Calculated properties

## monoclinic MnCuO₂
r2SCAN+rVV10 results
formation energy per atom: -1.5 eV per atom

## NiMn2WO6 in R3
r2SCAN+U results
formation energy per atom: -2.0 eV per atom